Computed values

Crystal, Space group, System, Method, Remark, Result
2H-BaNiO3, -, "F incorporated on the O sublattice (F_O), in the growth that favours it most", r2SCAN with HSE06 band edges, further charges may be stable, formation energy at the VBM for charge state +1 -0.86 eV; formation energy at the VBM for charge state 0 0.93 eV
ZrGe2O6, C2/c, Al incorporated on the Zr sublattice (Al_Zr), r2SCAN with HSE06 band edges, -, emission FWHM at 300 K for electron capture in charge state 0 0.77 eV
Ba3Zr2O7, I4/mmm, "(112) surface, ending in Ba (out of BaO) over O (out of BaO) and 2 O, from the bulk band edges", r2SCAN, -, ionisation energy 4.26 eV
2H-MoS2, P63/mmc, Br incorporated on the S sublattice (Br_S), r2SCAN+rVV10 with HSE06 band edges, -, emission FWHM at 300 K for hole capture in charge state 0 0.19 eV
Bi3Se4, R-3m, isolated Cu solute atom, r2SCAN+rVV10, it replaces Se; with a chemical potential of -0.73 eV for the replaced atom, E_sol relative to the pure solute element -0.80 eV
(10-10) TmNi2Al3 surface, P6/mmm, terminated by half a layer of Al over Ni, r2SCAN, -, WF 4.38 eV
Y2MoO3(SeO3)3, P-1, "C incorporated on the O sublattice (C_O), site 2i at 0.08 0.6 0.38, in the growth that favours it most", r2SCAN with HSE06 band edges, further charges may be stable, formation energy at the VBM for charge state -2 12.71 eV
CdGe0.1Sn0.9As2, I-42d, random solid solution, r2SCAN+rVV10, -, cell volume per atom 27.6 Å3/atom
brownmillerite Sr2ScGaO5, -, Mg incorporated on the Sc sublattice (Mg_Sc), r2SCAN with HSE06 band edges, further charges may be stable, no-phonon line energy for electron trapping by the defect in charge state 0 3.52 eV; structural relaxation energy after a defect of charge 0 captures an electron 1.21 eV; mean phonon energy ħω for electron capture at q = 0 57 meV; lower-bound Huang-Rhys factor for capture of an electron by the defect with charge 0 21.2; configuration-coordinate crossing-point barrier for electron capture by the 0 charge state 1.09 eV; emission peak energy for radiative electron capture in charge state 0 2.30 eV
grossular garnet Ca3Al2Si3O12, -, N incorporated on the O sublattice (N_O), r2SCAN with HSE06 band edges, -, no. of unpaired e⁻ (charge +2) 1; no. of unpaired e⁻ (charge +1) 2; no. of unpaired e⁻ (charge 0) 1; no. of unpaired e⁻ (charge -1) 0.00
(1 1 0) Cu3SbSe4 surface, I-42m, terminated by Se over 2 Cu, r2SCAN, -, WF 5.39 eV
Al2Sn(BO3)2F2, I41/amd, "N incorporated on the O sublattice (N_O), site 16h at 0 0.01 0.88", HSE06, further charges may be stable, acceptor ionization energy (0/-) 1.15 eV; (0/-) acceptor level below the conduction band 4.18 eV
HgZn3Se4, Pmn21, Li incorporated on the Hg sublattice (Li_Hg), DD-RSH-CAM, -, acceptor ionization energy (0/-) 0.06 eV; (0/-) acceptor level below the conduction band 2.14 eV
GaN, -, Fe–Be defect pair (Fe_Ga–Be_Ga), HSE06, shallow levels aren't counted, maximum stable charge 1 e; minimum stable charge -2 e
HgCd2O3, R-3m, -, r2SCAN with HSE06 band edges, -, p-type doping limit above the VBM 0.51 eV; depth of the n-type pinning level below E_C -1.42 eV
(0 1 0) K3NS2O6·H2O surface, P-1, terminated by OH over O, r2SCAN, -, "shift of the outer H atoms toward the vacuum, relative to the slab midplane 0.04 Å; shift of the outer O atoms toward the vacuum, relative to the slab midplane -0.07 Å"
(0001) CrS2 surface, R3m, "terminated by S over Cr, from the bulk band edges", r2SCAN+rVV10, -, electron affinity 5.66 eV
L10 NiPt, -, isolated Ge solute atom, r2SCAN, it replaces Ni, ΔH_sol at saturation 0.25 eV; ΔV on adding the solute 4.0 Å³ per solute atom
(0 0 1) SrCuSbOSe2 surface, P21/m, "terminated by Cu over Se, from the bulk band edges", r2SCAN, -, electron affinity 3.77 eV
Cu2MgSnTe4, I-4, "(110) surface, ending in half a plane of Te over CuMg, from the bulk band edges", HSE06, -, electron affinity 5.02 eV
Nb3GaC, Cmcm, "(010) surface, ending in Ga over 2 Nb", r2SCAN, -, half the trace of the surface stress tensor (tensile positive) 1.5 N/m
theta-Al2O3, -, vacancy–Mg defect pair (Va_Al–Mg_Al), r2SCAN, Mg_Al–v_Al can rearrange into a lower defect, "binding energy of the complex ((Mg_Al–Va_Al)′ formed from Mg_Al′ + Va_Al^×, energy cost of separating the pair) -0.05 eV; binding energy of the complex ((Mg_Al–Va_Al)′′ formed from Mg_Al′ + Va_Al′, energy cost of separating the pair) -0.28 eV"
(0 1 0) Ca2MgMoO6 surface, P21/c, "terminated by O over O, from the bulk band edges", HSE06, -, electron affinity 4.03 eV
HfTi3N4, Pm-3m, "neutral Ti vacancy, Ti-rich", r2SCAN, -, formation enthalpy 2.46 eV
(1 0 1) SrIr2As2 surface, I4/mmm, terminated by As over Ir, r2SCAN, -, "shift of the outer As atoms toward the vacuum, relative to the slab midplane 0.10 Å"
Cd4BeSe5, I-4, "V on Cd's site, in the growth that favours it most", r2SCAN+rVV10 with HSE06 band edges, -, formation energy at the VBM for charge state +3 0.49 eV; formation energy at the VBM for charge state +2 -0.03 eV; formation energy at the VBM for charge state +1 -0.18 eV; formation energy at the VBM for charge state 0 1.19 eV; formation energy at the VBM for charge state -1 4.14 eV
(0 1 0) Ba2MnO3 surface, C2/c, terminated by 2 Ba over 2 O, r2SCAN+U, -, specific surface energy 0.65 J/m²
Mg5Se4S, Immm, interstitial S, r2SCAN with HSE06 band edges, -, emission FWHM at 300 K for electron capture in charge state +1 0.38 eV
Sr2CaAg2Al7, R-3m, "(0001) surface, ending in half a plane of Al over Sr", r2SCAN, -, "shift of the outer Al atoms toward the vacuum, relative to the slab midplane -0.32 Å"
CsCdAsSe3, P21/c, "Ba on Cs's site, in the growth that favours it most", r2SCAN+rVV10 with HSE06 band edges, -, ΔH_f (E_F = E_VBM + E_g/2) 1.30 eV
(10-11) Y2CS surface, R-3m, "terminated by half a layer of S over Y, from the bulk band edges", HSE06, -, ionisation energy 4.25 eV
PN2H, P212121, -, r2SCAN, -, energy above the ground-state hull 0.0 meV/atom; E_coh 4.30 eV/atom; density 2.57 g/cm3